Computed values

r2SCAN with HSE06 band edges gives lithium on the calcium site (Li_Ca) in Ca3Al2O6 (space group I4/mmm) (4e Wyckoff site, (x, y, z) = (0, 0, 0.18)) (remark: further charges may be stable) a (0/-) thermodynamic transition level above the valence band edge of 0.60 eV and a (0/-) thermodynamic transition level below the conduction band edge of 3.61 eV.

DFT (r2SCAN) gives a neutral gold vacancy (V_Au) in ZrAu2 (space group I4/mmm) (Au-rich regime) a formation enthalpy of 1.51 eV.

hybrid DFT (HSE06) gives Zn on In's site next to a vacancy of In in bixbyite In2O3 (space group Ia-3) (remark: the host may rearrange around Zn_In–v_In(0)) a binding energy of the complex for E_F at midgap (isolated defects minus complex) of 0.87 eV and a binding energy of the complex for neutral pair from neutral constituents (isolated defects minus complex) of 1.36 eV.

PBE0 predicts that the lanthanum–strontium complex (La_Zr–Sr_Zr) in monoclinic ZrO2 (remark: the host may rearrange around La_Zr–Sr_Zr(0); the host may rearrange around Sr_Zr(0)) has a binding energy of the complex for (La_Zr–Sr_Zr)⁰ formed from La_Zr⁰ + Sr_Zr⁰ (isolated defects minus complex) of 0.81 eV.